Calculations on a (111)-oriented surface of Cu3Au-type MnNi3 (film 8.1 angstroms in thickness) with DFT (LDA) yield a workfunction of 4.92 eV.
Calculations on the (111) surface of Nb (Im-3m) (7.5 Å film) with DFT-PBEsol yield a workfunction of 3.80 eV. In experiments on it, the work function is 3.88 eV (bcc, single crystal, (111) face, thermionic emission).
Calculations on a sheet of monoclinic Ni2P2As3F3 (Cm) (1L nanosheet) with DFT (LDA) (remark: doubtful) yield a workfunction of 4.94 eV.
With revPBE, we obtain for a (11-20)-oriented surface of hexagonal strontium lanthanum germanide (SrLaGe4) (P6/mmm) (film 8.7 angstroms in thickness) a workfunction of 3.13 eV.